Calculated properties

[mBEEF] BaO9Sr2Zr3 (P4/mmm): effective mass of electrons = 0.53 m_e
[mBJ] Ge4S3Te (R3m): effective mass of electrons = 0.78 m_e
[GGA-PBEsol] Zr2Pt2GaBi (I-42d): effective mass of electrons = 0.82 m_e
[r2SCAN meta-GGA] GaMgO4Y (Imma): effective mass of electrons = 0.35 m_e
[HSE06 hybrid DFT] Cd4S2SeTe (P3m1): effective mass of electrons = 0.13 m_e
[AM05] MoO6W (R3m): effective mass of electrons = 0.79 m_e
[LDA (VWN)] rocksalt OSr, 16 GPa: effective mass of electrons = 0.47 m_e; vs experimental value: OSr (Fm-3m) at ambient pressure: electron mass 0.77 m_e (polaron, Hall mobility)
[r2SCAN meta-GGA] AgHgBiF6 (P3): effective mass of electrons = 2.24 m_e
[GGA-PBEsol] BaIn2S2Se2 (Cccm): effective mass of electrons = 0.25 m_e
[r2SCAN meta-GGA] Al2AsInP2 (P3m1): effective mass of electrons = 0.34 m_e
[r2SCAN meta-GGA] Br6Rb2S (Fm-3m): effective mass of electrons = 0.37 m_e
[TASK] Au2CsK3P2 (Pm): effective mass of electrons = 0.41 m_e
[r2SCAN meta-GGA] Al2InN5Sc2 (I4mm): effective mass of electrons = 0.33 m_e
[HLE17] K5H4I (Immm) (remark: doubtful): effective mass of electrons = 0.87 m_e
[r2SCAN+D4] Al3BiP2 (P-4m2): effective mass of electrons = 0.41 m_e
[rVV10] Br6Cu2Ti (R-3) (remark: doubtful): effective mass of electrons = 1.95 m_e